DFT results

Task: estimate the r2SCAN result for LiMg₃In₂ in P4/mmm.
Answer: net magnetic moment 0.00 μB/atom

Task: estimate the r²SCAN+rVV10 result for SrPbS₂ in I4₁/amd.
Answer: net magnetic moment 0.00 μB/atom

Task: estimate the r2SCAN result for CaNi₄B₄ in P4₂/nmc.
Answer: net magnetic moment 0.00 μB/atom

Task: estimate the r2SCAN result for Pt₃In₄ in P4/mmm.
Answer: net magnetic moment 0.00 μB/atom

Task: estimate the PBEsol result for LiAgAu₂ in P4/mmm.
Answer: net magnetic moment 0.00 μB/atom

Task: estimate the r²SCAN+rVV10 result for ordered In₀.₅Al₀.₅S in I4/mcm.
Answer: net magnetic moment 0.00 μB/atom

Task: estimate the r²SCAN+rVV10 result for LiHg₂In₂ in I4/mmm.
Answer: net magnetic moment 0.00 μB/atom

Task: estimate the r²SCAN+rVV10 result for Tl₂Po₂O₅ in I4̄m2.
Answer: net magnetic moment 0.00 μB/atom

Task: estimate the r²SCAN+rVV10 result for Hg₃I in Fdd2.
Answer: net magnetic moment 0.00 μB/atom

Q: What does r2SCAN give for Ba₂AlNbO₆ in R3̄m?
A: The net magnetic moment is 0.00 μB/atom.

Q: What does r²SCAN+rVV10 give for Hg₂MoO₄ in P2/c?
A: The net magnetic moment is 0.00 μB/atom.

Q: What does r2SCAN give for ThAg₂Bi₂ in P3̄m1?
A: The net magnetic moment is 0.00 μB/atom.